Task: estimate the r2SCAN result for an Al1 Ba2 S2 Sb1(201) slab (#62).
Answer: γ_surf 0.58 J m-2

Task: estimate the r2SCAN result for a Se5 Si2 Tl2(111) slab (#63).
Answer: γ_surf 0.13 J m-2